DFT results

InGeS3 (P-31m), (10-13) facet, top layer S, then S, Ge (out of GeS), S (out of GeS), In, S and S, from the bulk band edges
functional: r2SCAN+rVV10
electron affinity χ: 4.9 eV

ZrSi2O6 (C2/c), (110) facet, top layer O, then ZrO, from the bulk band edges
functional: HSE06
electron affinity χ: 1.4 eV

ordered Sr3.5Ca0.5PtO6 (R32), (11-20) facet, top layer 2 Sr, then 2 O, from the bulk band edges
functional: HSE06
electron affinity χ: 0.1 eV

SnF3 (Fm-3m), (100) facet, top layer F, then Sn2F4, from the bulk band edges
functional: r²SCAN
electron affinity χ: 4.5 eV

C10H8CdCl2N2 (Pban), (021) surface, ending in half a plane of H over 2 C, from the bulk band edges
functional: r2SCAN+rVV10
electron affinity χ: 3.7 eV

dibarium trisilicate (P2_1), (001) facet, top layer O, then Ba, from the bulk band edges
functional: HSE06
electron affinity χ: 0.1 eV

Cs2Te2 (Pbam), (110) surface, ending in Cs over Te, from the bulk band edges
functional: HSE06
electron affinity χ: 0.9 eV

Ba2Si (Pnma), (101) surface, ending in Ba over Si, from the bulk band edges
functional: r²SCAN
electron affinity χ: 2.1 eV

C10H8O6Zn (C2/c), (111) facet, top layer H (out of HC2), then H (out of H2C2), HC (out of ZnHCO3), H, H, HO, C, ZnO3 (out of ZnHCO3), HC2 (out of H2C2), 2 C (out of HC2) and HO2, from the bulk band edges
functional: r2SCAN+rVV10
electron affinity χ: 2.8 eV

InAsS3 (Pnma), (001) surface, ending in S over As, from the bulk band edges
functional: r2SCAN+rVV10
electron affinity χ: 5.2 eV

strontium bismuth tantalate (Aea2), (010) facet, top layer half a plane of O, then Ta, from the bulk band edges
functional: r²SCAN
electron affinity χ: 5.9 eV
experiment: SrBi2Ta2O9 (Cmc21): electron affinity 3.4 eV (film, XPS)

Sm2BaS4 (Pnma), (001) facet, top layer S, then S and Ba, from the bulk band edges
functional: HSE06
remark: 4f levels left out
electron affinity χ: 3.8 eV

La(H2PO2)3 (P-1), (010) surface, ending in HO over H, from the bulk band edges
functional: HSE06
electron affinity χ: 0.3 eV

SnHgAg2Te2Se2 (C2), (001) facet, top layer half a plane of Hg, then Te, from the bulk band edges
functional: HSE06
electron affinity χ: 5.0 eV

AlBaSiH (P3m1), (10-10) facet, top layer AlH, then Si, from the bulk band edges
functional: r²SCAN
electron affinity χ: 4.7 eV

B-vanadium pentoxide, (111) facet, top layer O, then O and O, from the bulk band edges
functional: HSE06
electron affinity χ: 6.0 eV
experiment: V2O5 (Pmmn): electron affinity 6.46 eV